| crystal | symmetry | case | theory | computed Eg (direct) [eV] |
|---|---|---|---|---|
| Hf2N2O | C2/c, No. 15 | (0 0 1) surface plane, 4.8 Å film | LAK | 0.956 |